clean α-Al2O3(0001) slab, surface Al atom (bonded to 3 O, and to F of the adsorbate; 0.3 Å above the adsorbate-free surface's top heavy atom; Al-O 1.68 to 1.78 Å, Al-adsorbate F 1.89 Å) beside intact adsorbed SF4, at a coverage of 0.73/nm² | r²SCAN ΔSCF on r²SCAN+rVV10 geometries (remark: its lab check passed, but had no case like this; partly dissociated, with a bond stretched by over 18%; its calibration, in a metal, may not carry over; at best metastable, as a reacted form is lower) | Al 2p3/2 BE (vs. E_vac of the adsorbate-free surface, one-point calibration to experiment) 79.46 eV
pristine (101) facet of anatase TiO2, Al atom (bonded to 3 Cl, and to O of the surface) of intact adsorbed AlCl3, at a coverage of 0.86/nm² | PBEsol ΔSCF on r²SCAN+rVV10 geometries (remark: its lab check passed, but had no case like this; its calibration, in a metal, may not carry over) | Al 2p3/2 BE (vs. E_vac of the adsorbate-free surface, one-point calibration to experiment) 79.91 eV